Simulation summary

Within TASK, interstitial O near the interface of SiO₂ on the polar faces of Al₀.₂₅Ga₀.₇₅N (0.5 Å into the amorphous SiO2 from interface 2, the N face, (000-1), of Al0.25Ga0.75N against SiO2, bonded to 1 Ga + 1 Si at charge +2, bonded to 1 Ga + 1 Si at charge -2) (remark: one site in one model; the defect moves or rebonds away from this site; the same calculation in HSE06 missed its lab check) is found to have an E(+1/0) − EV, with EV of Al₀.₂₅Ga₀.₇₅N of 0.48 eV. the oxygen vacancy with an added hydrogen atom near the interface of Al₂O₃ deposited on Al₀.₂₅Ga₀.₇₅N(0001) (0.8 Å into the amorphous Al2O3 from interface 1, the Ga face, (0001), of Al0.25Ga0.75N against Al2O3) was studied in r²SCAN (remark: one site in one model; the passivant doesn't stay bonded at the defect; a nearby site is lower; a lower state of another sort isn't counted; the same calculation in HSE06 missed its lab check), where its E(+3/+1) − EV, with EV of Al₀.₂₅Ga₀.₇₅N equals 0.67 eV.